DFT results

compound; system; functional; remark; log10(k_1/s⁻¹), forward step, T = 200 °C; log10(k_1/s⁻¹), forward step, T = 300 °C; log10(k_1/s⁻¹), forward step, T = 400 °C; log10 γ (reaction probability per gas-phase collision with the surface, no blocking by the layer, 300 °C)
reaction Ru(chd)(CO)3* → Ru(CO)3* + chd* on Ru(0001) precovered with 7.5 NH per nm²; 1.59 nm² cell, chd: 1,3-cyclohexadiene; harmonic transition-state theory on optB88-vdW//rev-vdW-DF2; "the same calculation in rev-vdW-DF2 missed its lab check on clean surfaces' barriers; only an estimate, as no saddle converged; may be too fast, as any rise to the separated fragments isn't counted"; -2.2; 0.9; 3.1; 0.0